Relaxed structures from a DFT study of CO adsorbed on GaN(0001), with three Cl for every four top Ga atoms

They can include metastable forms and reference structures, such as a clean host or a free molecule. Learned potentials proposed many of the starting structures, and made any amorphous part.

A slab (CCl9Ga48H9N48O), relaxed in r2SCAN+rVV10 with the first 57 atoms held:
116
Lattice="11.0056 0 0 -5.5028 9.5311 0 0 0 29" pbc="T T F"
H 1.829 0.009 5
H -0.906 1.589 5
H 1.829 3.167 5
H 7.332 3.187 5
H 4.597 4.766 5
H 7.332 6.345 5
H 1.829 6.364 5
H -0.906 7.943 5
H 1.829 9.522 5
N 7.339 0.003 6.02
N 4.586 1.589 5.954
N 10.085 1.589 6.02
N 1.836 3.18 6.02
N 7.339 3.174 6.02
N -0.917 4.766 5.954
N 4.582 4.766 6.02
N -3.667 6.357 6.02
N 1.836 6.351 6.02
N -0.921 7.943 6.02
N 4.586 7.943 5.954
N -3.667 9.528 6.02
Ga 3.708 0.068 6.603
Ga 0.917 1.589 6.639
Ga 6.341 1.589 6.603
Ga 3.708 3.109 6.603
Ga -1.795 3.245 6.603
Ga 0.838 4.766 6.603
Ga 6.42 4.766 6.639
Ga -1.795 6.286 6.603
Ga 3.708 6.422 6.603
Ga 0.917 7.943 6.639
Ga 6.341 7.943 6.603
Ga 3.708 9.463 6.603
N 3.668 0 8.56
N 9.171 0 8.56
N 0.917 1.589 8.56
N 6.42 1.589 8.56
N -1.834 3.177 8.56
N 3.668 3.177 8.56
N 0.917 4.766 8.56
N 6.42 4.766 8.56
N -1.834 6.354 8.56
N 3.668 6.354 8.56
N -4.586 7.943 8.56
N 0.917 7.943 8.56
Ga 1.834 0 9.198
Ga 7.337 0 9.198
Ga -0.917 1.589 9.198
Ga 4.586 1.589 9.198
Ga 1.834 3.177 9.198
Ga 7.337 3.177 9.198
Ga -0.917 4.766 9.198
Ga 4.586 4.766 9.198
Ga -3.668 6.354 9.198
Ga 1.834 6.354 9.198
Ga -0.917 7.943 9.198
Ga 4.586 7.943 9.198
N 7.341 0.007 11.109
N -0.901 1.602 11.132
N 7.339 3.197 11.132
N -0.917 4.766 11.142
N 1.824 6.35 11.132
N -0.916 7.932 11.132
N 4.579 7.933 11.15
N 4.581 1.578 11.15
N 1.851 3.179 11.157
N 4.585 4.752 11.153
N -3.674 6.369 11.158
N -3.681 9.524 11.152
Ga 9.172 0.015 11.748
Ga 0.924 7.956 11.744
Ga 0.929 1.594 11.806
Ga 6.433 1.596 11.751
Ga -1.833 3.181 11.785
Ga 3.683 3.162 11.835
Ga 0.912 4.762 11.795
Ga 6.418 4.779 11.807
Ga -1.834 6.349 11.796
Ga 3.651 6.338 11.784
Ga 6.4 7.947 11.835
Ga -1.841 9.508 11.784
N 9.16 0.04 13.665
N 0.938 1.598 13.742
N 6.461 1.595 13.67
N -1.833 3.181 13.728
N 0.903 4.761 13.749
N 6.417 4.788 13.743
N 3.611 6.317 13.726
N 0.939 7.981 13.66
N -1.84 9.464 13.725
N 3.713 3.123 13.829
N -1.829 6.342 13.75
N 6.351 7.951 13.829
Ga 4.647 1.491 14.346
Ga 4.47 7.947 14.345
Ga 1.833 0.007 14.44
Ga 7.342 0.001 14.36
Ga -0.906 1.587 14.359
Ga 1.847 3.171 14.431
Ga 7.33 3.185 14.361
Ga -0.928 4.746 14.387
Ga 4.593 4.77 14.44
Ga 1.775 6.384 14.368
Ga 7.327 6.361 14.432
Ga -0.86 7.91 14.371
Cl 5.479 0.419 16.202
Cl 0.245 6.758 16.219
Cl 3.121 8.159 16.201
Cl 10.087 1.468 16.508
Cl 7.216 3.111 16.51
C -1.113 4.42 16.528
Cl 4.615 5.198 16.549
Cl -3.27 6.492 16.55
Cl 2.169 0.227 16.552
Cl 1.769 3.584 16.551
O -1.133 4.387 17.65

A slab (CCl9Ga48H9N48O), relaxed in r2SCAN+rVV10 with the first 57 atoms held:
116
Lattice="11.0056 0 0 -5.5028 9.5311 0 0 0 29" pbc="T T F"
H 1.829 0.009 5
H -0.906 1.589 5
H 1.829 3.167 5
H 7.332 3.187 5
H 4.597 4.766 5
H 7.332 6.345 5
H 1.829 6.364 5
H -0.906 7.943 5
H 1.829 9.522 5
N 7.339 0.003 6.02
N 4.586 1.589 5.954
N 10.085 1.589 6.02
N 1.836 3.18 6.02
N 7.339 3.174 6.02
N -0.917 4.766 5.954
N 4.582 4.766 6.02
N -3.667 6.357 6.02
N 1.836 6.351 6.02
N -0.921 7.943 6.02
N 4.586 7.943 5.954
N -3.667 9.528 6.02
Ga 3.708 0.068 6.603
Ga 0.917 1.589 6.639
Ga 6.341 1.589 6.603
Ga 3.708 3.109 6.603
Ga -1.795 3.245 6.603
Ga 0.838 4.766 6.603
Ga 6.42 4.766 6.639
Ga -1.795 6.286 6.603
Ga 3.708 6.422 6.603
Ga 0.917 7.943 6.639
Ga 6.341 7.943 6.603
Ga 3.708 9.463 6.603
N 3.668 0 8.56
N 9.171 0 8.56
N 0.917 1.589 8.56
N 6.42 1.589 8.56
N -1.834 3.177 8.56
N 3.668 3.177 8.56
N 0.917 4.766 8.56
N 6.42 4.766 8.56
N -1.834 6.354 8.56
N 3.668 6.354 8.56
N -4.586 7.943 8.56
N 0.917 7.943 8.56
Ga 1.834 0 9.198
Ga 7.337 0 9.198
Ga -0.917 1.589 9.198
Ga 4.586 1.589 9.198
Ga 1.834 3.177 9.198
Ga 7.337 3.177 9.198
Ga -0.917 4.766 9.198
Ga 4.586 4.766 9.198
Ga -3.668 6.354 9.198
Ga 1.834 6.354 9.198
Ga -0.917 7.943 9.198
Ga 4.586 7.943 9.198
N 1.843 0.001 11.145
N 7.311 0.018 11.129
N 4.576 1.579 11.144
N 10.085 1.58 11.145
N 1.829 3.185 11.145
N 7.363 3.199 11.148
N 4.592 4.732 11.147
N -0.904 4.762 11.144
N 1.862 6.368 11.128
N 7.305 6.366 11.148
N -0.919 7.912 11.129
N 4.582 7.956 11.144
Ga 9.137 0.001 11.78
Ga 0.917 1.589 11.778
Ga 6.411 1.627 11.775
Ga -1.804 3.178 11.818
Ga 3.655 3.151 11.817
Ga 0.935 4.795 11.78
Ga 6.42 4.766 11.817
Ga -1.862 6.328 11.774
Ga 3.706 6.343 11.772
Ga 0.917 7.943 11.754
Ga 6.403 7.968 11.819
Ga -1.817 9.501 11.781
N 9.064 0.014 13.726
N 0.918 1.589 13.705
N 6.393 1.676 13.704
N 0.982 4.853 13.726
N -1.896 6.288 13.704
N 3.756 6.333 13.7
N 0.918 7.943 13.682
N -1.792 9.431 13.727
N 3.63 3.105 13.787
N -1.752 3.18 13.788
N 6.42 4.767 13.768
N 6.376 8.013 13.79
Ga 7.224 0.042 14.337
Ga 1.927 6.433 14.334
Ga -0.895 7.824 14.337
Ga 1.869 0.044 14.393
Ga 4.568 1.501 14.445
Ga 10.108 1.537 14.392
Ga 1.78 3.186 14.39
Ga 7.384 3.206 14.407
Ga 4.587 4.712 14.405
Ga -0.833 4.796 14.442
Ga 7.289 6.381 14.408
Ga 4.516 8 14.443
Cl 6.001 0.347 16.26
Cl 10.462 0.317 16.295
Cl 2.764 0.971 16.291
Cl 0.536 3.497 16.29
Cl -0.538 6.606 16.257
Cl 2.82 7.351 16.252
Cl 7.83 3.244 16.533
Cl 4.39 4.312 16.532
Cl 7.043 6.756 16.534
O 1.689 5.615 19.02
C 2.131 4.604 19.251

A slab (CCl9Ga48H9N48O), relaxed in r2SCAN+rVV10 with the first 57 atoms held:
116
Lattice="11.0056 0 0 -5.5028 9.5311 0 0 0 29" pbc="T T F"
H 1.829 0.009 5
H -0.906 1.589 5
H 1.829 3.167 5
H 7.332 3.187 5
H 4.597 4.766 5
H 7.332 6.345 5
H 1.829 6.364 5
H -0.906 7.943 5
H 1.829 9.522 5
N 7.339 0.003 6.02
N 4.586 1.589 5.954
N 10.085 1.589 6.02
N 1.836 3.18 6.02
N 7.339 3.174 6.02
N -0.917 4.766 5.954
N 4.582 4.766 6.02
N -3.667 6.357 6.02
N 1.836 6.351 6.02
N -0.921 7.943 6.02
N 4.586 7.943 5.954
N -3.667 9.528 6.02
Ga 3.708 0.068 6.603
Ga 0.917 1.589 6.639
Ga 6.341 1.589 6.603
Ga 3.708 3.109 6.603
Ga -1.795 3.245 6.603
Ga 0.838 4.766 6.603
Ga 6.42 4.766 6.639
Ga -1.795 6.286 6.603
Ga 3.708 6.422 6.603
Ga 0.917 7.943 6.639
Ga 6.341 7.943 6.603
Ga 3.708 9.463 6.603
N 3.668 0 8.56
N 9.171 0 8.56
N 0.917 1.589 8.56
N 6.42 1.589 8.56
N -1.834 3.177 8.56
N 3.668 3.177 8.56
N 0.917 4.766 8.56
N 6.42 4.766 8.56
N -1.834 6.354 8.56
N 3.668 6.354 8.56
N -4.586 7.943 8.56
N 0.917 7.943 8.56
Ga 1.834 0 9.198
Ga 7.337 0 9.198
Ga -0.917 1.589 9.198
Ga 4.586 1.589 9.198
Ga 1.834 3.177 9.198
Ga 7.337 3.177 9.198
Ga -0.917 4.766 9.198
Ga 4.586 4.766 9.198
Ga -3.668 6.354 9.198
Ga 1.834 6.354 9.198
Ga -0.917 7.943 9.198
Ga 4.586 7.943 9.198
N 1.844 0.002 11.144
N 7.311 0.017 11.129
N 4.576 1.579 11.144
N 10.085 1.58 11.145
N 1.829 3.184 11.145
N 7.364 3.199 11.148
N 4.591 4.732 11.148
N -0.903 4.762 11.144
N 1.862 6.368 11.129
N 7.305 6.366 11.147
N -0.919 7.912 11.128
N 4.582 7.956 11.144
Ga 9.137 0.001 11.78
Ga 0.917 1.589 11.779
Ga 6.412 1.627 11.774
Ga -1.804 3.178 11.818
Ga 3.655 3.151 11.819
Ga 0.935 4.795 11.781
Ga 6.42 4.766 11.817
Ga -1.862 6.328 11.772
Ga 3.706 6.344 11.775
Ga 0.917 7.943 11.754
Ga -4.601 7.969 11.818
Ga -1.817 9.502 11.78
N 9.064 0.013 13.725
N 0.918 1.588 13.706
N 6.395 1.676 13.703
N 0.983 4.852 13.726
N -1.895 6.288 13.701
N 3.758 6.335 13.705
N 0.917 7.943 13.681
N -1.791 9.432 13.726
N 3.63 3.105 13.791
N -1.751 3.18 13.789
N 6.42 4.765 13.768
N 6.378 8.013 13.788
Ga 7.224 0.041 14.335
Ga 1.926 6.432 14.337
Ga -0.896 7.824 14.335
Ga 1.87 0.043 14.393
Ga 4.572 1.5 14.442
Ga 10.109 1.536 14.394
Ga 1.78 3.185 14.393
Ga 7.385 3.206 14.408
Ga 4.588 4.712 14.408
Ga -0.833 4.796 14.442
Ga 7.29 6.38 14.403
Ga 4.519 8.002 14.443
Cl 5.991 0.35 16.256
Cl 10.454 0.301 16.292
Cl 2.755 0.952 16.297
Cl 0.546 3.493 16.296
Cl -0.548 6.601 16.256
Cl 2.797 7.339 16.259
Cl 7.832 3.238 16.533
Cl 4.396 4.314 16.536
Cl 7.049 6.752 16.529
O 4.786 7.501 19.024
C 4.913 6.463 19.445

A slab (CCl9Ga48H9N48O), relaxed in r2SCAN+rVV10 with the first 57 atoms held:
116
Lattice="11.0056 0 0 -5.5028 9.5311 0 0 0 29" pbc="T T F"
H 1.829 0.009 5
H -0.906 1.589 5
H 1.829 3.167 5
H 7.332 3.187 5
H 4.597 4.766 5
H 7.332 6.345 5
H 1.829 6.364 5
H -0.906 7.943 5
H 1.829 9.522 5
N 7.339 0.003 6.02
N 4.586 1.589 5.954
N 10.085 1.589 6.02
N 1.836 3.18 6.02
N 7.339 3.174 6.02
N -0.917 4.766 5.954
N 4.582 4.766 6.02
N -3.667 6.357 6.02
N 1.836 6.351 6.02
N -0.921 7.943 6.02
N 4.586 7.943 5.954
N -3.667 9.528 6.02
Ga 3.708 0.068 6.603
Ga 0.917 1.589 6.639
Ga 6.341 1.589 6.603
Ga 3.708 3.109 6.603
Ga -1.795 3.245 6.603
Ga 0.838 4.766 6.603
Ga 6.42 4.766 6.639
Ga -1.795 6.286 6.603
Ga 3.708 6.422 6.603
Ga 0.917 7.943 6.639
Ga 6.341 7.943 6.603
Ga 3.708 9.463 6.603
N 3.668 0 8.56
N 9.171 0 8.56
N 0.917 1.589 8.56
N 6.42 1.589 8.56
N -1.834 3.177 8.56
N 3.668 3.177 8.56
N 0.917 4.766 8.56
N 6.42 4.766 8.56
N -1.834 6.354 8.56
N 3.668 6.354 8.56
N -4.586 7.943 8.56
N 0.917 7.943 8.56
Ga 1.834 0 9.198
Ga 7.337 0 9.198
Ga -0.917 1.589 9.198
Ga 4.586 1.589 9.198
Ga 1.834 3.177 9.198
Ga 7.337 3.177 9.198
Ga -0.917 4.766 9.198
Ga 4.586 4.766 9.198
Ga -3.668 6.354 9.198
Ga 1.834 6.354 9.198
Ga -0.917 7.943 9.198
Ga 4.586 7.943 9.198
N 1.852 0.003 11.136
N 7.304 0.002 11.126
N 4.577 1.589 11.139
N 10.087 1.581 11.137
N 1.823 3.176 11.149
N 7.366 3.2 11.136
N -0.905 4.768 11.145
N 1.862 6.363 11.149
N 7.312 6.356 11.141
N -0.916 7.921 11.123
N 4.58 4.747 11.164
N 4.581 7.952 11.15
Ga 6.418 1.625 11.743
Ga 9.133 0.007 11.757
Ga 0.915 1.575 11.785
Ga -1.803 3.178 11.804
Ga 3.648 3.155 11.82
Ga 0.93 4.784 11.794
Ga 6.417 4.76 11.811
Ga -1.854 6.348 11.778
Ga 3.698 6.355 11.821
Ga 0.903 7.931 11.785
Ga -4.585 7.964 11.789
Ga -1.809 9.506 11.782
N 9.06 0.025 13.693
N 0.91 1.549 13.716
N 6.421 1.675 13.66
N 0.955 4.817 13.744
N -1.886 6.328 13.694
N 0.895 7.924 13.72
N -4.589 7.999 13.738
N -1.772 9.465 13.718
N 3.621 3.111 13.795
N -1.754 3.169 13.772
N 6.415 4.746 13.758
N 3.75 6.368 13.802
Ga 7.219 0.035 14.298
Ga 1.896 0.016 14.387
Ga 4.616 1.524 14.374
Ga 10.108 1.53 14.406
Ga 1.767 3.16 14.407
Ga 7.388 3.193 14.399
Ga -0.886 4.799 14.371
Ga 1.892 6.395 14.389
Ga 7.293 6.366 14.365
Ga 4.589 8.041 14.376
Ga 4.593 4.71 14.452
Ga -0.919 7.871 14.475
Cl 5.926 0.402 16.205
O -0.937 5.616 16.193
Cl 0.687 3.183 16.349
C -0.938 6.851 16.296
Cl 4.746 9.45 16.271
Cl 2.573 0.484 16.428
Cl 7.901 3.064 16.509
Cl 4.481 4.12 16.539
Cl 6.948 6.572 16.498
Cl 2.151 6.798 16.514
Cl -0.988 7.459 17.895
